With r2SCAN+U+rVV10, we obtain for Fe2OBr4 [#2] a formation energy of -0.80 eV/atom.